According to HSE06, a neutral O interstitial in Ti5Ge3N (P63/mcm) (36-atom cell) has a DOS near EF (about ±0.4 eV) of 0.358 states/eV per atom.
At the LDA level, VCo₂Ga₃ (P4/mmm) shows a DOS near EF (about ±0.4 eV) of 0.684 states/eV per atom.
According to MS-PBEl, Ba₂Mg₆Ge₃ (P31m) has a DOS near EF (about ±0.4 eV) of 0.364 states/eV per atom.
At the PBEsol level, Pd substituting for Hf in rock-salt HfC (Fm-3m) (1 in 16) shows a DOS near EF (about ±0.4 eV) of 0.164 states/eV per atom.
According to r²SCAN-L, Zr₂MnZn (P4/mmm) has a DOS near EF (about ±0.4 eV) of 0.902 states/eV per atom.
At the HSE06 level, TaWMoP₃ (Pmm2) shows a DOS near EF (about ±0.4 eV) of 0.293 states/eV per atom.
According to HISS, Ga replacing Zn in Mg₅Zn₄ (I4/mmm) (1 in 12) has a DOS near EF (about ±0.4 eV) of 0.285 states/eV per atom.
At the rev-vdW-DF2 level, Mg substituting for Sc in Sc4Rh7Ge6 (Im-3m) (1 in 8) shows a DOS near EF (about ±0.4 eV) of 0.428 states/eV per atom.
At the WC level, neutral B on the Ga site in YRu₂Ga₂B (P4/mmm) (24-atom cell) shows a DOS near EF (about ±0.4 eV) of 0.356 states/eV per atom.
According to r²SCAN-L, Zn substituting for Au (site 2 of 5) in PtAu15 (P-6m2) (6.67% Zn) has a DOS near EF (about ±0.4 eV) of 0.300 states/eV per atom.
According to HSE06, HfZr₂W₃N₆ (P3) has a DOS near EF (about ±0.4 eV) of 0.113 states/eV per atom.
According to HISS, Au replacing Cu in Y₂ScNiCu₂Al₃ (Amm2) (1 in 8) has a DOS near EF (about ±0.4 eV) of 0.445 states/eV per atom.
At the HSE06 level, Ba2GaTe4 (P21/m) (remark: doubtful: the k-mesh, or the interpolation on it, may be too coarse) shows a DOS near EF (about ±0.4 eV) of 0.013 states/eV per atom.
According to rev-vdW-DF2, a neutral Al vacancy in Ti3MoAl2 (P-3m1) (54-atom cell) has a DOS near EF (about ±0.4 eV) of 0.671 states/eV per atom.
At the PBEsol level, neutral Sn on the Ni site in NiAlSn (F-43m) (24-atom cell) shows a DOS near EF (about ±0.4 eV) of 0.280 states/eV per atom.
At the HSE06 level, Zr₄VCN₄ (Cm) shows a DOS near EF (about ±0.4 eV) of 0.301 states/eV per atom.